Calculated properties

We ran DFT (PBE) on Li5SbO in F-43m and found that its hole mass (harmonic mean over directions) is 0.257 m_e.

We ran DFT (PBE) on Sc4AlGaN6 (scandium aluminum gallium nitride) in C2/m and found that its hole mass (harmonic mean over directions) is 0.540 m_e, its shear modulus (Hill average) is 125.8 GPa, its Young's modulus (Hill average) is 313.4 GPa, its Poisson's ratio (Hill average) is 0.246 and its longitudinal speed of sound in a polycrystal is 8.943 km/s.

When ScIn4GaN6 (scandium indium gallium nitride) in C2/m (-2.4% biaxial strain in (001), no Poisson relaxation) is calculated with DFT (PBEsol) (remark: doubtful), the hole mass (harmonic mean over directions) is 0.489 m_e.

We ran DFT (PBEsol) on Cu2InAlO4 (copper indium aluminum oxide) in C2/m (remark: doubtful) and found that its hole mass (harmonic mean over directions) is 2.736 m_e.

When Al3Ga2P3As2 in Cm (-4.5% biaxial strain in (100), no Poisson relaxation) is calculated with DFT-LDA, the hole mass (harmonic mean over directions) is 0.268 m_e, the energy relative to the unstrained cell is 58.98 meV/atom and the mean in-plane stress, positive in tension is -11.02 GPa.

We ran DFT (PBEsol) on Y2Sc2InN5 (yttrium scandium indium nitride) in R3m (uniaxially strained by -0.75% along [0001]) and found that its hole mass (harmonic mean over directions) is 0.561 m_e, its energy relative to the unstrained cell is 0.845 meV/atom and its uniaxial stress, positive in tension is -2.387 GPa.

We ran DFT-LDA on GeBi3SbTe7 in P3m1 (-2.25% biaxial strain in (0001), no Poisson relaxation) and found that its hole mass (harmonic mean over directions) is 0.051 m_e.

When PbHfSi4N8 in Pm is calculated with DFT (PBEsol) (remark: doubtful), the hole mass (harmonic mean over directions) is 1.444 m_e.

When WMoS4 (tungsten molybdenum sulfide) in R3m is calculated with GFN1-xTB (tight binding) (remark: doubtful: it relaxed to a cell whose proportions differ from the given one's by over 8%), the hole mass (harmonic mean over directions) is 0.662 m_e.

We ran DFT (PBE) on GaInN2 (gallium indium nitride) in R-3m (remark: doubtful) and found that its hole mass (harmonic mean over directions) is 0.609 m_e.

We ran r2SCAN meta-GGA on AgTlS (silver thallium sulfide) in Pnma and found that its hole mass (harmonic mean over directions) is 0.762 m_e, its shear modulus (Hill average) is 10.82 GPa, its Young's modulus (Hill average) is 29.33 GPa, its Poisson's ratio (Hill average) is 0.355 and its longitudinal speed of sound in a polycrystal is 2.480 km/s.

We ran DFT (PBE) on cubic lanthanum aluminum oxide in Pm-3m (biaxially strained by -2% in the (111) plane) (remark: doubtful) and found that its hole mass (harmonic mean over directions) is 0.853 m_e.

When β-trisilicon tetranitride (uniaxially strained by -0.8% along [0001]) is calculated with GFN1-xTB (tight binding), the hole mass (harmonic mean over directions) is 1.721 m_e, the energy relative to the unstrained cell is 0.746 meV/atom and the uniaxial stress, positive in tension is -2.647 GPa.

When MgCdZn2S4 (magnesium cadmium zinc sulfide) in P3m1 is calculated with PBEsol+D3(BJ), the hole mass (harmonic mean over directions) is 0.502 m_e.

When zircon-type calcium chromate(VI) (biaxially strained by -1.5% in the (001) plane) is calculated with mBJ (remark: doubtful), the hole mass (harmonic mean over directions) is 5.438 m_e.

When GeSc4Te7 in P-3m1 is calculated with rev-vdW-DF2, the hole mass (harmonic mean over directions) is 0.355 m_e, the shear modulus (Hill average) is 19.75 GPa, the Young's modulus (Hill average) is 49.30 GPa, the elastic constant C11 is 79.05 GPa and the elastic constant C12 is 19.79 GPa.

We ran revTPSS on KPd2O3 (potassium palladium oxide) in R-3m (remark: doubtful) and found that its hole mass (harmonic mean over directions) is 1.026 m_e.

When GaBP2 in P-6m2 is calculated with r2SCAN meta-GGA (remark: doubtful: the gap is so narrow that the bands may be inverted), the hole mass (harmonic mean over directions) is 0.660 m_e.

When Sr2H2ClBr in P4mm is calculated with rev-vdW-DF2, the hole mass (harmonic mean over directions) is 0.839 m_e.

We ran DFT (PBEsol) on CO2 in Ima2 and found that its hole mass (harmonic mean over directions) is 2.857 m_e.

We ran GLLB-SC on LiBaGaP2 (lithium barium gallium phosphide) in I-4m2 (uniaxial [001] strain of +2%, laterally clamped) and found that its hole mass (harmonic mean over directions) is 0.385 m_e.

When SnZnSSe in P3m1 is calculated with r2SCAN meta-GGA, the hole mass (harmonic mean over directions) is 0.576 m_e.

We ran GLLB-SC on Cs2HgS2 (cesium mercury sulfide) in Pbam (biaxially strained by +2.4% in the (010) plane) (remark: doubtful) and found that its hole mass (harmonic mean over directions) is 4.280 m_e.

We ran optB88-vdW on BiScCaTe2Se2 in P2/m (in the CaYScTe2Se2 lattice) and found that its hole mass (harmonic mean over directions) is 0.451 m_e.

We ran DFT (PBE) on Sc2InAlN4 in Pmmm (+0.75% biaxial strain in the (001) plane) and found that its hole mass (harmonic mean over directions) is 0.330 m_e, its energy relative to the unstrained cell is 1.604 meV/atom and its mean in-plane stress, positive in tension is 3.231 GPa.

When cotunnite (PbCl2) in Pnma is calculated with DFT (PBEsol), the hole mass (harmonic mean over directions) is 3.311 m_e.

When B3N2P in Cm (uniaxially strained by -2.4% along [010]) is calculated with DFT-LDA (remark: doubtful), the hole mass (harmonic mean over directions) is 0.370 m_e.

We ran PBE+D3 on In2GaAlO6 (indium gallium aluminum oxide) in R3 (at a pressure of 4 GPa) and found that its hole mass (harmonic mean over directions) is 1.961 m_e.

We ran SCAN on CHfSiO6 in P1 (biaxially strained by +3% in the (100) plane) and found that its hole mass (harmonic mean over directions) is 2.401 m_e.

We ran DFT-LDA on InGa7P8 in P3m1 (+1% biaxial strain in the (0001) plane) and found that its hole mass (harmonic mean over directions) is 0.331 m_e, its energy relative to the unstrained cell is 2.308 meV/atom and its mean in-plane stress, positive in tension is 1.915 GPa.

We ran DFT (PBE) on BaAl2HfO6 (barium aluminum hafnium oxide) in P4/mmm (at a pressure of 6 GPa) (remark: doubtful) and found that its hole mass (harmonic mean over directions) is 2.005 m_e.

When WSe3 in P21/c is calculated with DFT-LDA, the hole mass (harmonic mean over directions) is 0.601 m_e.